According to DFT (PBEsol), a neutral Se vacancy in Pu4SeS3 (Pm-3m) (32-atom cell) has a N(E) within ~0.4 eV of E$_F$ of 2.844 states/eV per atom, a spin polarization P close to the Fermi level of 85.98 %, a total spin magnetic moment of the cell of 89.94 Bohr magnetons and a largest on-site spin moment of 4.939 Bohr magnetons.